AM05 run on HfZrO4 (P-4m2) finished: electron band mass = 0.81 m_0
PET-OMAD-S+D3(BJ) (machine-learned potential) run on NaSnP (P63mc) finished: volume per atom = 23.6 A^3/atom
PBE run on NiAs-type TiTe (P63/mmc) finished: enthalpy of formation = -0.61 eV atom⁻¹
HSE06@PBE run on SnSiO4 (Cmmm) finished: computed band gap = 4.04 eV
r²SCAN run on Li2SiO3 (Cmc21), biaxially strained by -3.6% in the (001) plane finished: maximum distance from O to its first-shell neighbors = 1.684 Å, (001) out-of-plane strain = 2.549 %
PBEsol run on BaSrTi2O6 (Cm), biaxially strained by +2% in the (001) plane finished: maximum distance from Sr to its first-shell neighbors = 3.069 Å, (001) out-of-plane strain = -1.596 %
PBE run on antiperovskite Fe4N, ferromagnetic finished: a-axis length = 3.791 Å, ρ = 7.236 g/cm³, avg. NN distance rNN = 2.052 Å [experimental value: Fe4N (E2_1 cubic, Pm-3m): density 7212 kg/m³, or 7.212 g/cm³; Fe4N (γ' (cubic), Pm-3m): a = 3.8 Å]
PBEsol run on W3Mo2N5 (Cm), (100) biaxial strain, ε∥ = +1%, ε⊥ = 0 finished: mean density of states in a window of roughly ±0.2 eV centred on EF = 0.515 states/eV per atom, total energy per atom referenced to zero strain = 5.347 meV atom⁻¹, average in-plane stress (tensile positive) = 8.274 GPa